Simulation summary

[HSE] Ca2Pd3Sb (space group R-3m): density of states within about 0.2 eV of the Fermi level = 0.456 states/eV per atom
[PBEsol+D3(BJ)] ordered In0.25Ga0.75P0.5Sb0.5 (space group Pm), uniaxial strain ε = -1.5% along [100]: density of states within about 0.2 eV of the Fermi level = 0.047 states/eV per atom
[r2SCAN+SOC] Zn3Ag (space group Cmmm): density of states within about 0.2 eV of the Fermi level = 0.239 states/eV per atom, mean Fermi velocity = 11.32 10⁵ m/s
[r2SCAN+D3(BJ)-ATM] ZrTiMoPd (space group F-43m), fixed ZrTiMoCu cell: density of states within about 0.2 eV of the Fermi level = 0.435 states/eV per atom, mean Fermi velocity = 3.956 10⁵ m/s, Drude plasma energy (mean over directions) = 3.611 eV, resistivity times mean free path, ρλ (mean over directions) = 17.19 10⁻¹⁶ Ω m²
[DFT-LDA] Ta3Cr (space group P4/mmm), on the lattice of Ta3W: density of states within about 0.2 eV of the Fermi level = 1.325 states/eV per atom, mean Fermi velocity = 4.540 10⁵ m/s, largest spin moment on one atom = 0.000 μB
[WC] MoCu3 (space group Pm-3m) (remark: not the ground state): density of states within about 0.2 eV of the Fermi level = 1.771 states/eV per atom, mean Fermi velocity = 1.680 10⁵ m/s, spin polarisation near the Fermi level = -44.33 %, largest spin moment on one atom = 0.788 μB
[r²SCAN] HfVW2 (space group Cmmm): density of states within about 0.2 eV of the Fermi level = 0.902 states/eV per atom, mean Fermi velocity = 4.344 10⁵ m/s, Drude plasma energy (mean over directions) = 6.305 eV, resistivity times mean free path, ρλ (mean over directions) = 7.069 10⁻¹⁶ Ω m²
[r²SCAN] Cr3Si-type Mo3Al: density of states within about 0.2 eV of the Fermi level = 0.440 states/eV per atom
[WC] AlCoIrNi (space group Pmmm): density of states within about 0.2 eV of the Fermi level = 1.231 states/eV per atom, mean Fermi velocity = 2.537 10⁵ m/s, spin polarisation near the Fermi level = -25.08 %, largest spin moment on one atom = 1.040 μB
[MS-B86bl] MgPt4AgSb (space group P4/mmm): density of states within about 0.2 eV of the Fermi level = 0.265 states/eV per atom
[HSE] Ag2ZnIn (space group I-4m2): density of states within about 0.2 eV of the Fermi level = 0.230 states/eV per atom, mean Fermi velocity = 11.43 10⁵ m/s
[vdW-DF3-opt1] PdSe (space group P42/mmc), at 1.5 GPa: density of states within about 0.2 eV of the Fermi level = 0.331 states/eV per atom, mean Fermi velocity = 2.610 10⁵ m/s
[HSE12] MgLuAu2Zn2 (space group P-3m1): density of states within about 0.2 eV of the Fermi level = 0.322 states/eV per atom
[WC] Ca6Al2O (space group C2/m): density of states within about 0.2 eV of the Fermi level = 0.834 states/eV per atom
[HSE] CaTi2Ir2 (space group I4/mmm), 2.5 GPa: density of states within about 0.2 eV of the Fermi level = 0.566 states/eV per atom
[GGA-PBEsol] Nb2RuAg (space group P4/mmm), fixed Nb2RuNi cell: density of states within about 0.2 eV of the Fermi level = 0.733 states/eV per atom, mean Fermi velocity = 5.351 10⁵ m/s
[GFN1-xTB (tight binding)] Ge6SiC (space group R3m), uniaxial strain ε = +0.5% along [0001]: density of states within about 0.2 eV of the Fermi level = 0.126 states/eV per atom, energy relative to the unstrained cell = 0.189 meV/atom, uniaxial stress, positive in tension = 0.608 GPa
[WC] ZrMgSi (space group P-6m2): density of states within about 0.2 eV of the Fermi level = 0.306 states/eV per atom, mean Fermi velocity = 4.081 10⁵ m/s
[HSE] WRh2Al3 (space group P4/mmm): density of states within about 0.2 eV of the Fermi level = 0.413 states/eV per atom
[r²SCAN] TiRh4 (space group I4/mmm): density of states within about 0.2 eV of the Fermi level = 1.161 states/eV per atom
[r²SCAN] MoIr (space group P4/mmm): density of states within about 0.2 eV of the Fermi level = 0.469 states/eV per atom, mean Fermi velocity = 7.857 10⁵ m/s
[r²SCAN] IrPtNiAl3 (space group P4mm): density of states within about 0.2 eV of the Fermi level = 0.293 states/eV per atom
[MS-PBEl] Mg2Y3Sc (space group P4/mmm), uniaxial strain ε = +3% along [100]: density of states within about 0.2 eV of the Fermi level = 1.501 states/eV per atom
[HSE] V4CN3 (space group P2/m), fixed Nb4CN3 cell: density of states within about 0.2 eV of the Fermi level = 0.367 states/eV per atom
[r2SCAN+SOC] ScZrW4 (space group F-43m), biaxial ε∥ = -1.5%, (111) plane: density of states within about 0.2 eV of the Fermi level = 0.602 states/eV per atom, energy relative to the unstrained cell = 9.699 meV/atom, mean in-plane stress, positive in tension = -5.705 GPa
[optB88-vdW] MnP-type PdSi, -3% biaxial strain in (001), no Poisson relaxation: density of states within about 0.2 eV of the Fermi level = 0.274 states/eV per atom, energy relative to the unstrained cell = 27.78 meV/atom, mean in-plane stress, positive in tension = -10.48 GPa
[SCAN] SrMgAl4 (space group P6/mmm), uniaxial strain ε = -2% along [11-20]: density of states within about 0.2 eV of the Fermi level = 0.419 states/eV per atom
[GGA-PBEsol] Mg3Cu2In (space group P4/mmm), biaxial ε∥ = -0.75%, (001) plane: density of states within about 0.2 eV of the Fermi level = 0.299 states/eV per atom
[r2SCAN+SOC] Ti2Ru3PtAl2 (space group I-4m2): density of states within about 0.2 eV of the Fermi level = 0.062 states/eV per atom
[HSE] RuB (space group P-6m2): density of states within about 0.2 eV of the Fermi level = 0.189 states/eV per atom, mean Fermi velocity = 9.504 10⁵ m/s
[HSE] B19 WIr (space group Pmma), biaxial ε∥ = -0.8%, (001) plane: density of states within about 0.2 eV of the Fermi level = 0.489 states/eV per atom, mean Fermi velocity = 6.521 10⁵ m/s, energy relative to the unstrained cell = 5.112 meV/atom, mean in-plane stress, positive in tension = -6.866 GPa
[r²SCAN] HfCo3Zn2 (space group P4/mmm): density of states within about 0.2 eV of the Fermi level = 0.785 states/eV per atom, spin polarisation near the Fermi level = -49.39 %, largest spin moment on one atom = 1.711 μB